First-principles data

Within r²SCAN, TiCoRhAl [F-43m] is found to have a second-order elastic constant C11 of 294 GPa, a second-order elastic constant C12 of 140 GPa and a second-order elastic constant C44 of 123 GPa.
Within r²SCAN+rVV10, Y5AuTe4 [I4/m] is found to have a second-order elastic constant C11 of 124 GPa, a second-order elastic constant C12 of 33.9 GPa, a second-order elastic constant C13 of 19.5 GPa, a second-order elastic constant C33 of 168 GPa, a second-order elastic constant C44 of 23.7 GPa and a second-order elastic constant C66 of 35.3 GPa.
Ti2Fe2CoRhAl2 [P-4m2] was studied in r²SCAN, where its second-order elastic constant C11 equals 397 GPa, its second-order elastic constant C12 equals 114 GPa, its second-order elastic constant C13 equals 115 GPa, its second-order elastic constant C33 equals 400 GPa, its second-order elastic constant C44 equals 142 GPa and its second-order elastic constant C66 equals 142 GPa.
Within r²SCAN+U, Sr2MnUO6 [P21/c] is found to have a second-order elastic constant C46 of 1.5 GPa.
Within r²SCAN+U, tavorite LiFe(SO4)F [P-1] is found to have a second-order elastic constant C44 of 40.4 GPa, a second-order elastic constant C55 of 25.5 GPa, a second-order elastic constant C66 of 22.6 GPa, a second-order elastic constant C14 of 12.0 GPa, a second-order elastic constant C15 of -0.4 GPa and a second-order elastic constant C16 of -12.0 GPa.
Y2Cu3AgGa4 [P-4m2] was studied in r²SCAN, where its second-order elastic constant C11 equals 146 GPa, its second-order elastic constant C12 equals 57.9 GPa, its second-order elastic constant C13 equals 93.4 GPa, its second-order elastic constant C33 equals 133 GPa, its second-order elastic constant C44 equals 51.3 GPa and its second-order elastic constant C66 equals 40.0 GPa.
CaSnO3 [C2/c] was studied in r²SCAN, where its second-order elastic constant C44 equals 78.9 GPa, its second-order elastic constant C55 equals 91.8 GPa, its second-order elastic constant C66 equals 72.1 GPa, its second-order elastic constant C15 equals 2.8 GPa, its second-order elastic constant C25 equals 13.4 GPa and its second-order elastic constant C35 equals 17.3 GPa.
Within r²SCAN, Sc4AsPS2 [P2/m] is found to have a second-order elastic constant C46 of 18.8 GPa.
ErNi2B2 [C2/c] was studied in r²SCAN, where its second-order elastic constant C44 equals 86.3 GPa, its second-order elastic constant C55 equals 90.9 GPa, its second-order elastic constant C66 equals 72.1 GPa, its second-order elastic constant C15 equals 5.1 GPa, its second-order elastic constant C25 equals -19.5 GPa and its second-order elastic constant C35 equals 2.6 GPa.
C7H10CoN2O11 [P-1] was studied in r²SCAN+U+rVV10, where its second-order elastic constant C44 equals 25.1 GPa, its second-order elastic constant C55 equals 6.6 GPa, its second-order elastic constant C66 equals 13.7 GPa, its second-order elastic constant C14 equals 0.4 GPa, its second-order elastic constant C15 equals 1.0 GPa and its second-order elastic constant C16 equals 1.7 GPa.
Ni(SO4)2 [C2/m] was studied in r²SCAN+U+rVV10, where its second-order elastic constant C44 equals 8.4 GPa, its second-order elastic constant C55 equals 18.0 GPa, its second-order elastic constant C66 equals 8.6 GPa, its second-order elastic constant C15 equals -2.0 GPa, its second-order elastic constant C25 equals -1.6 GPa and its second-order elastic constant C35 equals -10.6 GPa.
Within r²SCAN, Sr2Zn2Ga [C2/m] is found to have a second-order elastic constant C44 of 25.2 GPa, a second-order elastic constant C55 of 14.8 GPa, a second-order elastic constant C66 of 22.6 GPa, a second-order elastic constant C15 of -1.0 GPa, a second-order elastic constant C25 of 3.1 GPa and a second-order elastic constant C35 of 5.9 GPa.
KAs [P212121] was studied in r²SCAN+rVV10, where its second-order elastic constant C11 equals 42.2 GPa, its second-order elastic constant C12 equals 12.3 GPa, its second-order elastic constant C13 equals 13.5 GPa, its second-order elastic constant C22 equals 31.7 GPa, its second-order elastic constant C23 equals 11.2 GPa and its second-order elastic constant C33 equals 35.6 GPa.
Within r²SCAN+rVV10, Y4GeSbSe2 [P2/m] is found to have a second-order elastic constant C44 of 60.8 GPa, a second-order elastic constant C55 of 59.9 GPa, a second-order elastic constant C66 of 49.7 GPa, a second-order elastic constant C15 of -19.1 GPa, a second-order elastic constant C25 of 17.4 GPa and a second-order elastic constant C35 of 1.3 GPa.
Ca2ZnSi [P21/m] was studied in r²SCAN, where its second-order elastic constant C46 equals -0.6 GPa.
Within r²SCAN+rVV10, C10H11N3O [Cc] is found to have a second-order elastic constant C11 of 13.7 GPa, a second-order elastic constant C12 of 11.3 GPa, a second-order elastic constant C13 of 10.4 GPa, a second-order elastic constant C22 of 25.7 GPa, a second-order elastic constant C23 of 12.5 GPa and a second-order elastic constant C33 of 32.9 GPa.